Simulation summary

formula	case	functional	atomic spin population (Voronoi partitioning) [electrons]
Si-I	substitutional S next to C at an interstitial site (S<sub>Si</sub>–C<sub>i</sub>), charge +1, spin 1/2, about Cs symmetry, nucleus: Si with 1 C at 1.89 Å and 3 Si at 2.35 to 2.43 Å, 1.89 Å from the atom with the most spin	DD-PBE0 on HSE06 geometries	0.014